Q: What does DFT-HSE06 give for AgAuBaF6 [C2] (remark: doubtful: this method may have relaxed the cell to another structure than the given one)?
A: The calculated band gap Eg is 2.64 eV.